Calculated properties

Calculations on CH3OH* → CH3O* + H* on Ru(0001) precovered with 5.9 CH3/nm² (simulation cell of 1.02 nm² in the surface plane) with rev-vdW-DF2 yield a d_TS(O-H), breaking bond of 1.41 Å, a magnitude of the imaginary vibrational wavenumber at the saddle point, slab kept rigid of 972 cm⁻¹, a q_Bader(ads) at the TS of -0.38 e and a ΔZPE‡ (forward) of -0.23 eV.